DFT (r2SCAN) gives AsBaHfO8P (Cm) ((100)-plane biaxial strain: +1.6%) a mean atomic volume of 16 Å³ per atom.
DFT (PBEsol) predicts that CuGa4Ni2Pt (P4mm) has a mean atomic volume of 13 Å³ per atom.
hybrid DFT (HSE06) gives As4Ga2MgSi (Fmm2) a mean atomic volume of 23 Å³ per atom.
DFT (PBEsol) gives Ta3Si5C8 (P3m1) a mean atomic volume of 12 Å³ per atom.
HSE03+SOC predicts that Pd5Ag2Se (I4mm) has a mean atomic volume of 16 Å³ per atom.
r2SCAN+rVV10 predicts that NiPdPt2Se8 (P-1) has a mean atomic volume of 20 Å³ per atom.
hybrid DFT (HSE06) predicts that Mn4Ta5W (P4/mmm) (under 3 GPa) has a mean atomic volume of 15 Å³ per atom.
DFT (PBEsol) gives Ag8Bi3Cu (P3m1) a mean atomic volume of 20 Å³ per atom.
AM05 gives GeO6PbTe (P312) a mean atomic volume of 14 Å³ per atom.
r2SCAN+rVV10 gives Cd4AtI7 (Cm) a mean atomic volume of 36 Å³ per atom.
DFT (r2SCAN) gives BeHg3SeTe3 (Amm2) a mean atomic volume of 31 Å³ per atom.
DFT-LDA predicts that Al2Ru (Fm-3m) has a mean atomic volume of 16 Å³ per atom.